Calculated properties

| Compound | Case | Method | Remark | Result |
|---|---|---|---|---|
| single Cu adatom on Mo(110) with W in a quarter of its top layer | - | r2SCAN+rVV10 | this method missed its lab check on metal adatoms; the added element's arrangement is assumed | adsorption energy relative to the free atom (negative = bound) -3.823 eV |
| gas-phase reaction [Ga(OiPr)]2 → 2 Ga(OiPr) | - | r2SCAN-D4//PBE0-D3(BJ) | not checked against measurements | enthalpy change of dissociation at 298 K 126.1 kJ mol⁻¹ |
| gaseous TiF4(thf) | name: tetrafluoro(tetrahydrofuran)titanium | B2GP-PLYP-D3(BJ)//ωB97X-D3(BJ) | not checked against measurements | IP_vert 11.27 eV; adiabatic ionisation energy (cation relaxes to weakly associated fragments) 9.88 eV; vertical electron affinity EA_v 0.15 eV; adiabatic electron affinity (AEA) 1.17 eV; anion vertical detachment energy 2.13 eV |
| neutral Ga atom interacting with a neutral Zr atom in vacuum | lowest-energy electronic state found | scalar-relativistic r2SCAN | - | E_HOMO at R = 1.3 Å -3.61 eV; E_HOMO at R = 1.4 Å -3.34 eV; E_HOMO at R = 1.5 Å -3.13 eV; E_HOMO at R = 1.6 Å -3.86 eV; E_HOMO at R = 1.8 Å -3.93 eV; E_HOMO at R = 2 Å -3.93 eV |
| monoclinic HfO2 | W_{i}, charge +1, spin 1/2, about C1 symmetry, nucleus: O with 1 W at 2.10 Å and 3 Hf at 2.10 to 2.19 Å, 2.1 Å from the atom with the most spin, mean of 2 alike | HSE06 hybrid DFT | - | smallest-magnitude principal value of the ¹⁷O hyperfine tensor 1.96 MHz; principal component of A(¹⁷O) with the second-largest magnitude 3.79 MHz; principal component of A(¹⁷O) with the largest absolute value -7.20 MHz; core spin-polarisation contribution to A_iso(¹⁷O) 1.25 MHz |
| Si–Ge scission by OH⁻(aq) in SiGe underneath its native oxide (cluster model: Si(OSiH3)(GeH3)2-GeH3) | 3 additional explicit water molecules, 1 M etchant, associative mechanism | B3LYP-D4/C-PCM | this method missed its lab check; rough, as its top isn't a saddle; ωB97M-V's barriers for Ge and SiGe are far above those from measured etch rates | increase in Gibbs energy at 25 °C across the pair of points setting the barrier in ωB97M-V 36.2 kJ mol⁻¹ |
| amorphous indium gallium zinc oxide with an atomic ratio of In:Ga:Zn = 10:1:1 | O atom (bonded to 3 In and 1 Zn at 1.99 to 2.24 Å), pristine structure from quench run 4 | r2SCAN with semicore states | such values missed their lab check; a learned potential made the glass | C_Q(¹⁷O) 1.78 MHz |
| SiH2(NEt2)2 adsorbed on bare Ir(111) | coverage 0.63 per nm², reacted: split into SiC8H20N2 (on Ir) and 2 × H (on Ir), 2 Si-H bonds opened | rev-vdW-DF2 | the same calculation in r2SCAN+rVV10 missed its lab check; other products may be lower | energy of reactive adsorption from the gas phase, negative for exothermic adsorption -3.95 eV |